DFT results

When KLa2Pt3As3 in P-6m2, No. 187 is calculated with DFT-r2SCAN, the density is 8.69 g/cm³.
In experiments on BiTeI (P3m1), the density is 6.91 g/cm³. We ran rev-vdW-DF2 on BiTeI in P3m1 and found that its density is 6.70 g/cm³.
When SrBeSiO4 in P63 is calculated with DFT-PBE, the density is 3.62 g/cm³, the energy above competing phases is 12 meV/atom and the cohesive energy is 6.12 eV/atom.
We ran DFT-r2SCAN on V2ReRu9 in R3m, No. 160 and found that its density is 12.22 g/cm³, its cohesive energy is 6.23 eV/atom and its states at Fermi level is 0.98 per eV per atom.
We ran r2SCAN+U on La2Mn2O5 in Cmcm, No. 63 and found that its density is 6.01 g/cm³ and its energy above competing phases is 138 meV/atom.
When MnNi3Sb2 in R-3m, No. 166 is calculated with r2SCAN+rVV10, the density is 8.18 g/cm³, the energy above competing phases is 129 meV/atom, the cohesive energy is 4.13 eV/atom and the states at Fermi level is 0.63 per eV per atom.
When Ba2CaAl3Ge3 in P63/mmc, No. 194 is calculated with DFT-r2SCAN, the density is 4.27 g/cm³, the cohesive energy is 3.73 eV/atom and the states at Fermi level is 0.44 per eV per atom.
When TlAgHgTeSe in Pnma, No. 62 (treated as non-magnetic) is calculated with r2SCAN+rVV10, the density is 8.75 g/cm³ and the cohesive energy is 2.54 eV/atom.